DFT (LDA) run on Al3 As4 In3 Sb2 (Cm), neutral interstitial Sb, 36-atom cell, from the pure elements (remark: doubtful: it includes the strain energy of another functional's geometry) finished: defect formation enthalpy ΔHf = 2.42 eV
DFT-PBEsol run on ordered Hf0.8Ti0.2C (I4/m) finished: density of electronic states g(E) within roughly 0.2 eV on either side of the Fermi level = 0.140 states/eV per atom, isotropic shear modulus μ (Hill approximation) = 188.5 GPa, polycrystalline Young's modulus (Hill) = 451.6 GPa, C11 = 522.4 GPa, C12 = 118.3 GPa, C13 = 106.8 GPa
DFT (r2SCAN) run on Ag1 Au1 Zr2 (I4/mmm), Cd on the Au site, 1 in 8 finished: cell length a = 4.282 Å, cell parameter along the c axis = 8.535 Å, mean dopant–neighbour distance over the 12 closest atoms = 3.052 Å, atomic volume change ΔΩ/Ω0 = 0.596 %
MACE-MPA-0 (machine-learned potential) run on BaPbVO4 (Cmcm) finished: maximum zone-centre phonon frequency ω_max of the modelled cell = 580.2 cm-1
hybrid DFT (HSE06) run on ordered Sn0.25Si0.25Ge0.5 (Pmc21), (010) slab, 14.2 Å film, hydrogen-capped finished: computed band gap = 0.85 eV
DFT (r2SCAN) run on Al6 C3 N2 (R-3m), Se on the C site (6-fold site), 1 in 12 finished: cell length a = 3.303 Å, cell parameter along the c axis = 40.69 Å, mean dopant–neighbour distance over the 6 closest atoms = 2.528 Å, atomic volume change ΔΩ/Ω0 = 3.994 %
HSE06+BSE run on Ca2 Mg1 O3 (Immm), (001) slab, 4.9 Å film finished: binding energy of the lowest Q = 0 exciton = 1.433 eV, first bright exciton energy EX = 1.243 eV
HISS run on Fe2 Pd1 Pt1 (P4/mmm), (110) slab, 5.7 Å film finished: computed band gap = 0.00 eV
DFT (r2SCAN) run on Au2 Pd5 Zn2 (C2/m), (001) slab, 11.3 Å film finished: work function Φ = 5.01 eV
PBEsol+DMFT run on Rh5 V3 (Amm2), neutral Rh vacancy (site 1 of 3), 32-atom cell finished: maximum PM-phase persistent d-shell moment = 0.616 μ_B, largest equal-time local magnetic moment of any d shell = 1.982 μ_B
DFT-PBEsol run on Cs2TeCl4Br2 (I4/mmm), neutral Br-on-Cl antisite, 36-atom cell, from the pure elements finished: defect formation enthalpy ΔHf = 0.23 eV
vdW-DF2 run on FeCo5Al4, (110) film, about 8 Å thick, with Zn for the outermost Al finished: computed band gap = 0.00 eV
r2SCAN-L run on Nb1 S3 Se1 Sn1 (P3m1), As on the S site (site 6 of 6), 1 in 18 finished: density of electronic states g(E) within roughly 0.4 eV on either side of the Fermi level = 0.343 states/eV per atom
DFT (LDA) run on In3 N8 Sc3 Y2 (C2/m), Ge on the N site (site 3 of 5), 1 in 16 (remark: doubtful: the moment doesn't fit the electron count, so bands are partly filled on this k-mesh) finished: computed energy gap between occupied and unoccupied states = 0.000 eV
rev-vdW-DF2 run on W2S3Se (Imm2), neutral H interstitial, 24-atom cell finished: computed widest band gap in the vicinity of the Fermi level = 0.600 eV, computed energy gap between occupied and unoccupied states = 0.000 eV
DFT-PBEsol run on Co5 Ir2 Pt1 Ru2 (C2/m) finished: density of electronic states g(E) within roughly 0.4 eV on either side of the Fermi level = 1.377 states/eV per atom, spin polarisation in the vicinity of the Fermi level = -13.54 %, max. atomic spin moment ms = 1.543 μ_B
DFT (r2SCAN) run on Ca2 Pt9 Sr1 (C2/m), Hf on the Ca site, 1 in 6 finished: density of electronic states g(E) within roughly 0.4 eV on either side of the Fermi level = 0.566 states/eV per atom
r2SCAN+D3(BJ) run on Hf1 Se1 Te1 (P1), neutral Se vacancy (site 1 of 5), 30-atom cell finished: average outward relaxation of the first-neighbor shell around the defect = 0.380 Å, maximum displacement of a host atom from its unrelaxed position = 0.415 Å
hybrid DFT (HSE06) run on ordered Ga0.2Al0.8N (Imm2) finished: atomic volume = 10.6 Å³ per atom
hybrid DFT (HSE06) run on Mn2 O7 Ta2 (C2/m), P on the Ta site, 1 in 6 (remark: not the ground state) finished: computed widest band gap in the vicinity of the Fermi level = 3.957 eV, computed energy gap between occupied and unoccupied states = 3.957 eV, net spin magnetization integrated over the cell = 30 μ_B, max. atomic spin moment ms = 4.453 μ_B
HSE06+D3(BJ) run on InGaSeTe (P3m1), neutral Ga-on-In antisite (site 3 of 3), 36-atom cell finished: computed widest band gap in the vicinity of the Fermi level = 0.625 eV, computed energy gap between occupied and unoccupied states = 0.625 eV
hybrid DFT (HSE06) run on Fe1 Ir2 Rh1 (I4/mmm), (100) slab, 7.6 Å film finished: work function Φ = 4.70 eV
r2SCAN+D3(BJ) run on Ta4C2Se3S (Pm) finished: crystal density = 9.965 g/cm^3, average nearest-neighbor distance ⟨dNN⟩ = 2.365 Å, cell length a = 5.729 Å, lattice constant b = 3.305 Å, cell parameter along the c axis = 9.151 Å, angle between the a and c axes of the conventional cell = 102.1 °
PET-MAD-S 1.6 (machine-learned potential) run on Ag8Al3Ga (Cm) finished: isotropic shear modulus μ (Hill approximation) = 18.29 GPa, polycrystalline Young's modulus (Hill) = 51.11 GPa, maximum zone-centre phonon frequency ω_max of the modelled cell = 233.9 cm-1, energy of mixing ΔE_mix (reference states: Ag2Al and Ag2Ga, both in space group Cmmm) = 3.408 meV per atom, Poisson's ratio (Voigt–Reuss–Hill average) = 0.397, longitudinal wave speed cL in a polycrystal = 3.567 km s⁻¹
rVV10 run on ZrSn3S8 (P3m1), As substituting for S (site 4 of 8), 1 in 24 finished: net spin magnetization integrated over the cell = 0.948 μ_B, max. atomic spin moment ms = 0.265 μ_B
DFT-PBEsol run on TiMnFePt (F-43m), neutral Fe vacancy, 32-atom cell finished: average outward relaxation of the first-neighbor shell around the defect = -0.041 Å, maximum displacement of a host atom from its unrelaxed position = 0.049 Å
DFT-PBEsol run on Al2 Nb1 O8 Ta1 (Cm) finished: isotropic shear modulus μ (Hill approximation) = 79.94 GPa, polycrystalline Young's modulus (Hill) = 210.3 GPa, Poisson's ratio (Voigt–Reuss–Hill average) = 0.315
PET-MAD-S 1.6 (machine-learned potential) run on La1 Pt8 Sr3 (Cm), neutral C interstitial defect, 36-atom cell, from the pure elements finished: defect formation enthalpy ΔHf = 2.22 eV
r2SCAN+rVV10+SOC run on Hf2 In1 Nb2 (I4/mmm), Mg on the In site, 1 in 5 (remark: doubtful: it includes the strain energy of another functional's geometry) finished: ΔE_sub = 0.82 eV
hybrid DFT (HSE06) run on ordered Cd0.25Hg0.75S (Pmn21), Au on the Cd site, 1 in 4 finished: computed widest band gap in the vicinity of the Fermi level = 0.438 eV, computed energy gap between occupied and unoccupied states = 0.000 eV
PET-MAD-S 1.6 (machine-learned potential) run on Mg5P8 (C2/m), Sc substituting for Mg (site 3 of 3), 1 in 10 finished: ΔE_sub = -1.78 eV
vdW-DF2 run on Pt4PdAu (P4/mmm), (101) surface, 10.8 Å film (remark: doubtful: it includes the strain energy of another functional's geometry) finished: γ_surf = 0.92 J/m2